- AgGa8Mg2 [P4/mmm, tetragonal], neutral Ag on the Ga site (AgGa) (site 2 of 3), 33-atom supercell, elemental reference states: r2SCAN+SOC (remark: doubtful: it includes the strain energy of another functional's geometry) formation energy -0.14 eV
- Cd2PbSTe2 [P3m1, trigonal], neutral vacant Cd site (VCd) (next to 4 Te), 24-atom supercell, elemental reference states: hybrid DFT (HSE06) (remark: doubtful: it includes the strain energy of another functional's geometry) formation energy 3.05 eV
- AlCaCu [I4/mmm, tetragonal], neutral vacant Ca site (VCa), 30-atom supercell, elemental reference states: r2SCAN+rVV10 formation energy 2.83 eV
- Ga2LaNiRh [P4/nmm, tetragonal], neutral vacant Ga site (VGa) (5-fold site), 30-atom supercell, elemental reference states: DFT-PBEsol formation energy 2.60 eV